| Crystal | System | Theory | Remark | Result |
|---|---|---|---|---|
| ZB Zn0.67Mg0.33O containing tin dopants on 2.08% of cation sites and compensating cation vacancies at a site fraction of 2.08% | stress-free, one quasi-random Zn30Mg16SnO48 cell | HSE06 on r2SCAN+rVV10 geometries | this method missed its lab check | calculated band gap (counting any defect levels) 2.56 eV |
| inward Cl diffusion at Al-terminated θ-CuAl2(001) | 1.4 Cl atoms/nm², from its most stable site up to 2.15 Å deep to that 2.15 to 4.3 Å deep | RPBE + harmonic transition-state theory on rescaled rev-vdW-DF2 geometries and vibrations | not checked against measurements | log₁₀[k(200 °C)/s⁻¹] 5.9; log₁₀[k(300 °C)/s⁻¹] 7.1; log₁₀[k(400 °C)/s⁻¹] 7.9 |
| Co:HfO2 in the non-polar Pbcn phase, with Co on 6.25% of cation sites and compensating V_O on 3.12% of O sites | stress-free, one quasi-random Hf30Co2O62 cell | DFT-PBEsol | not checked against measurements | calculated band gap (counting any defect levels) 0.50 eV |
| amorphous Si52N56H16 (a model of Si-rich SiN:H at 13 at.% H concentration) | reaction Si-N + H2O → Si-OH + H-N of one molecule with one Si-N bond, at one 1.73 Å bond picked as typical, with the attacked Si bonded to 1 H, 2 N and 1 Si, and the leaving N to 3 Si at angles of 108° and 127° to the bond | rev-vdW-DF2 on r2SCAN+rVV10 geometries | barely checked against measurements; the glass is a bond-switching model; other bonds change too; probably about 0.2 eV too low, to judge by coupled cluster on molecules; includes the molecule's move from another atom, where it may react more easily; the attacked bond doesn't fully break | ΔE‡ relative to the molecule's lowest minimum beside the bond 1.86 eV |
| the aqueous cleavage of the Ge-N bond of Ge(OH)3-NHGeH3 (a cluster model of germanium oxynitride) by OH⁻ | 3 further explicit waters, etchant at 1 mol/L, associative path | ωB97M-V/C-PCM//B3LYP-D4 | this method missed its lab check | relative Gibbs energy of intermediate 3 (adduct, 25 °C, separated reactants = 0) 9.1 kJ/mol; ΔG(TS4) vs. separated reactants (Ge–N cleavage, 25 °C) 19.7 kJ/mol; product-complex free energy at 25 °C, referenced to the free reactants -7.9 kJ/mol |
| CoSi2(3 3 1) surface | fluorite structure, unreconstructed, terrace ending in a whole Si-Co-Si layer, vicinal to (111), second lowest-energy edge termination in PBEsol at midway chemical potentials, whose least coordinated atom is Si with 4 neighbours, with 1 more Si atom per period than the crystal and its terraces would have | LDA on rescaled PBEsol geometries | not checked against measurements | surface formation energy (chemical potentials midway between the pure elements' limits) 2.40 J/m2 |
| polar o-Hf0.5Zr0.5O2 with 6.25% of the cations replaced by Al and 1.56% of the O sites left vacant as compensation | (111) film at +2% biaxial strain, one quasi-random Hf15Zr15Al2O63 cell, single domain, axis 1 the long one and 3 along the polarization as counted from fluorite | DFT-r2SCAN | not checked against measurements | e33 piezoelectric coefficient -1.23 C/m²; e31 piezoelectric coefficient -2.10 C/m²; e32 piezoelectric coefficient -1.46 C/m²; e15 piezoelectric coefficient 0.02 C/m²; e24 piezoelectric coefficient 0.89 C/m² |
| gas-phase ion-pair formation e⁻ + Y(vinyl)Cl2 → YCl2⁺ + C2H3⁻ + e⁻ | - | ωB97M-V//ωB97X-D3(BJ) | not checked against measurements | 0 K thermochemical threshold energy 9.45 eV |